{"compound": "orthorhombic DyGa", "space_group": "Cmcm", "system": "(010) face", "method": "RPBE", "RPBE ΔE_ads(*N) [eV]": -0.99}